Crystal & Space group & Theory & Result \\
\hline
CaLa₂MgN & P4/mmm & r²SCAN+rVV10 & Vzz(Ca) -5.53 ×10²¹ V/m²; EFG asymmetry (Ca) 0.00; magnitude of the Ca quadrupole coupling constant 5.45 MHz; highest nuclear quadrupole resonance frequency of calcium 1.17 MHz; Vzz(La) -29.8 ×10²¹ V/m²; EFG asymmetry (La) 0.29 \\
CaCl₆Pt & C2/c & r²SCAN+rVV10 & Vzz(Ca) -2.14 ×10²¹ V/m²; EFG asymmetry (Ca) 0.79; magnitude of the Ca quadrupole coupling constant 2.11 MHz; highest nuclear quadrupole resonance frequency of calcium 0.421 MHz \\
ordered FeSe₀.₅S₁.₅ & Pm & r2SCAN & Vzz(Se) 35.0 ×10²¹ V/m²; EFG asymmetry (Se) 0.24 \\
C₁₅H₁₃KN₂OS₂ & P1̄ & r²SCAN+rVV10 & Vzz(K) 1.60 ×10²¹ V/m²; EFG asymmetry (K) 0.78; magnitude of the K quadrupole coupling constant 2.33 MHz; highest nuclear quadrupole resonance frequency of potassium 1.28 MHz; Vzz(O) 16.3 ×10²¹ V/m²; EFG asymmetry (O) 0.42 \\
AuBa₄Pt & P4/mmm & r2SCAN & Vzz(Ba) -0.94 ×10²¹ V/m²; EFG asymmetry (Ba) 1; magnitude of the Ba quadrupole coupling constant 5.35 MHz; highest nuclear quadrupole resonance frequency of barium 3.09 MHz \\
MnPt₄Sn₃Sr₂ & P4̄m2 & r2SCAN & Vzz(Sr) 0.69 ×10²¹ V/m²; EFG asymmetry (Sr) 0.71; magnitude of the Sr quadrupole coupling constant 5.10 MHz; highest nuclear quadrupole resonance frequency of strontium 0.814 MHz; Vzz(Mn) 3.58 ×10²¹ V/m²; EFG asymmetry (Mn) 0.00 \\
Cu₉LaNi₃ & C2/m & r2SCAN & Vzz(La) -1.89 ×10²¹ V/m²; EFG asymmetry (La) 0.29; magnitude of the La quadrupole coupling constant 9.40 MHz; highest nuclear quadrupole resonance frequency of lanthanum 2.00 MHz \\
CuNa₃Se₄Sn & P2₁/c & r²SCAN+rVV10 & Vzz(Cu) 1.87 ×10²¹ V/m²; EFG asymmetry (Cu) 0.37; magnitude of the Cu quadrupole coupling constant 9.97 MHz; highest nuclear quadrupole resonance frequency of copper 5.10 MHz; Vzz(Sn) 2.43 ×10²¹ V/m²; EFG asymmetry (Sn) 0.59 \\
BaIrLa & R3̄m & r²SCAN+rVV10 & Vzz(Ba) -0.62 ×10²¹ V/m²; EFG asymmetry (Ba) 0.00; magnitude of the Ba quadrupole coupling constant 3.55 MHz; highest nuclear quadrupole resonance frequency of barium 1.78 MHz; Vzz(La) 4.53 ×10²¹ V/m²; EFG asymmetry (La) 0.00 \\
Cr₂Se₆Tl₃Zr & C2/m & r²SCAN+rVV10 & Vzz(Cr) -0.44 ×10²¹ V/m²; EFG asymmetry (Cr) 0.21; magnitude of the Cr quadrupole coupling constant 1.61 MHz; highest nuclear quadrupole resonance frequency of chromium 0.810 MHz; Vzz(Zr) 0.80 ×10²¹ V/m²; EFG asymmetry (Zr) 0.64 \\
CuNiSn₂Y & I4̄m2 & r2SCAN & Vzz(Cu) 0.20 ×10²¹ V/m²; EFG asymmetry (Cu) 0.00; magnitude of the Cu quadrupole coupling constant 1.04 MHz; highest nuclear quadrupole resonance frequency of copper 0.519 MHz; Vzz(Sn) 10.7 ×10²¹ V/m²; EFG asymmetry (Sn) 0.42 \\
NOSi₂Sr₆ & Fm3̄m & r²SCAN+rVV10 & Vzz(N) 0.00 ×10²¹ V/m² \\
Br₆InPu₂ & P3̄1m & r²SCAN+U & Vzz(In) -0.55 ×10²¹ V/m²; EFG asymmetry (In) 0.15; magnitude of the In quadrupole coupling constant 10.3 MHz; highest nuclear quadrupole resonance frequency of indium 1.72 MHz; Vzz(Br) -8.79 ×10²¹ V/m²; EFG asymmetry (Br) 0.40 \\
K₂O₇TeU & P2₁/c & r2SCAN & Vzz(U) 66.4 ×10²¹ V/m²; EFG asymmetry (U) 0.49; Vzz(Te) -3.95 ×10²¹ V/m²; EFG asymmetry (Te) 0.28 \\
ordered CsPbI₀.₅Cl₂.₅ & Amm2 & r²SCAN+rVV10 & Vzz(Pb) -3.48 ×10²¹ V/m²; EFG asymmetry (Pb) 0.42; Vzz(I) 26.9 ×10²¹ V/m²; EFG asymmetry (I) 0.19; magnitude of the I quadrupole coupling constant 447 MHz; highest nuclear quadrupole resonance frequency of iodine 133 MHz \\
Ga₂InNi₉ & P4/mmm & r2SCAN & Vzz(In) 1.26 ×10²¹ V/m²; EFG asymmetry (In) 0.00; magnitude of the In quadrupole coupling constant 23.4 MHz; highest nuclear quadrupole resonance frequency of indium 3.91 MHz; Vzz(Ga) -0.09 ×10²¹ V/m²; EFG asymmetry (Ga) 0.00 \\